Simulation summary

Formula	Symmetry	Case	Functional	Remark	Volume [Å³ per atom]
Cd2HgSe3	Cc	(001)-plane biaxial strain: +0.75%	Stillinger-Weber (force field)	-	28.1
Mg2Mn5STe6	R3m	-	DFT (PBEsol)	not the ground state	29.7
GeSi2	I41/amd	-	GFN1-xTB (tight binding)	-	22.8
Zr4InSiN2	P-6m2	-	WC	-	16.2
GaSb	-	-	r²SCAN+D4	-	28.5
NbMo4Pt2Rh	P-4m2	-	HSE06 hybrid DFT	-	15.5
Ba2IrZnN	P4/mmm	+2% uniaxial strain along [110]	rev-vdW-DF2	-	25.8
TiW3	P4/mmm	-	HSE06 hybrid DFT	-	15.8